First-principles data

Sn_In + F near the interface of amorphous HfO2 on amorphous In2O3, distance from interface 1 into the amorphous In2O3: 0.3 Å
functional: TASK
remark: one site in one model; shallow levels aren't counted; includes a wider rearrangement of the stack; its depth differs with its charge
stable charge state at the a-In2O3 VBM: 2 e
stable defect charge for the Fermi level at the bottom of the conduction band of amorphous In2O3: 0.00 e